## disilver sulfide (Ag2S) [Cmcm, orthorhombic]
r2SCAN shifted to the HSE06 gap results
calculated offset of the absorption onset above the band gap: 0.18 eV
direct absorption onset at α = 10 μm⁻¹: 2.81 eV
direct optical absorption coefficient α at λ = 589 nm: 0.00 per μm
η_max of an ideal 0.5 μm thick solar cell (direct transitions only): 14.2 %